compound; symmetry; case; functional; remark; result
IrW3O8; #71; -; OFR2; -; near-Fermi-level density of states (DOS, window half-width ≈ 0.4 eV) 0.487 states/eV per atom
V2WSi2; -; (100) thin film, approximately 10 Å thick, indexed in the ordered unit cell, with Mo on the outermost V sites; HSE06; -; near-Fermi-level density of states (DOS, window half-width ≈ 0.2 eV) 0.403 states/eV per atom
VOF; Pnma; -; MS1; -; highest spin magnetic moment among all atomic sites 1.908 μ_B
RuCu4Al10; #139; Cd(Al) defect (site 1 of 3), on 1 of 20 sublattice sites; r2SCAN+SOC; doubtful: it includes the strain energy of another functional's geometry; energy of substitution 0.8 eV
V2Se3; #2; (010) surface, 13.2 Å thick; HSEsol; "not the ground state; doubtful: this k-mesh is coarse for a metal"; ionisation energy 5.6 eV
MnCu4S5; #82; (100) surface, 12.1 Å thick; BEEF-vdW; doubtful: it includes the strain energy of another functional's geometry; γ_surf 0.6 J/m^2
Ru3Pt4NiAl4; #8; V(Al)^0 defect (next to 4 Pt and 3 Ru), 36-atom cell, chemical potentials of the pure elements; MACE-MPA-0 (machine-learned potential); -; E_form 3.0 eV
RbMnO2; #2; N(O) defect (site 4 of 6), on 1 of 12 sublattice sites; r2SCAN; not the ground state; energy of substitution 3.5 eV
TiWMoAl9; #42; V(Al)^0 defect (next to 8 Al, 2 Mo and 2 Ti), 36-atom cell, chemical potentials of the pure elements; optB88-vdW; doubtful: it includes the strain energy of another functional's geometry; E_form 1.1 eV
Mg2Nb2O7; C2/m; (110) surface, 5.2 Å film; r2SCAN+SOC; -; CBM depth below vacuum 3.3 eV
Ti3AlC; #166; Pb(Ti) defect, on 1 of 21 sublattice sites; LDA; doubtful: it includes the strain energy of another functional's geometry; energy of substitution 4.7 eV
Ba2LaRuS3O3; Fmm2; -; PBEsol+DMFT; -; "largest long-lived d-shell local moment in the paramagnetic state 2.300 μ_B; maximum equal-time d-shell moment 2.646 μ_B"